DFT results

## Mo(110) with adsorbed cyclo-CH(O)CH2CHCHCHCH
rev-vdW-DF2 results
smallest bond length between O of the adsorbate and Mo of the surface: 2.15 angstrom
smallest bond length between C of the adsorbate and Mo of the surface: 2.21 angstrom
smallest bond length between H of the adsorbate and Mo of the surface: 2.16 angstrom
intramolecular O–C bond length of the adsorbed species: 1.49 angstrom
d_max(C-C) within the adsorbate: 1.54 angstrom